Simulation summary

Formula & Space group & Case & Functional & Mean atomic volume [Å³/atom] \\
\hline
KLiSnS2 & C2/m & at 4 GPa & PET-MAD-S 1.6+D3(BJ) (machine-learned potential) & 22 \\